Compound & Symmetry & Functional & Remark & Result \\
\hline
Al$_2$BaSb$_2$O$_7$ & R32, No. 155 & r2SCAN meta-GGA & signs depend on the cell's orientation & linear electro-optic coefficient r$_{11}$ 1.12 pm/V; linear electro-optic coefficient r$_{41}$ 0.55 pm/V \\
Os$_2$GdB$_2$ & Fddd, No. 70 & DFT (PBEsol) & - & a-axis resistivity at room temperature 140 micro-ohm cm; resistivity ρ$_b$ at room temperature 49 micro-ohm cm; electrical resistivity along the c axis at room temperature 46 micro-ohm cm \\
InYSeS & P$\bar{6}$m2, No. 187 & r²SCAN with spin–orbit coupling & The undoped crystal's own electrons and holes change the coefficient by 10 μV/K or more up to 10¹⁸ per cm³ at 900 K, and the second set's often at heavier doping and lower temperature too. Those values hang on the gap, and on giving electrons and holes the same relaxation time. r2SCAN usually makes a gap too narrow. HSE06 gives these bands a gap of 1.16 eV & intrinsic Seebeck coefficient along the a axis at 600 K 199 μV/K; intrinsic Seebeck coefficient along the a axis at 900 K 152 μV/K; undoped c-axis Seebeck coefficient at 600 K 690 μV/K; undoped c-axis Seebeck coefficient at 900 K 488 μV/K \\
InPTe4 & P-42c & r²SCAN+rVV10 & has imaginary modes; without LO-TO splitting & top zone-centre optical mode 344 1/cm \\